r2SCAN+rVV10 gives a single Si adatom on Si(100)-(2×1), with one H on each dimer atom (remark: not checked against measurements; the adatom is metastable, as it's lower once it enters or rearranges the surface; it has partly or wholly broken a bond of the surface) an Ead, free-atom reference (negative for exothermic adsorption) of -2.844 eV.
PBEsol ΔSCF on r2SCAN+rVV10 geometries gives an N atom (bonded to 2 C and Al; accepting an H bond from O; one of 3 alike) of intact adsorbed Al(NEt2)3 on α-cristobalite SiO2(101) with 4.9 single silanols per nm² (coverage 0.61 per nm²) (remark: its lab check passed, but had no case like this; at best metastable, as a reacted form is lower) a BE(N 1s) relative to E_vac of the surface prior to adsorption (single-line experimental calibration) of 403.21 eV.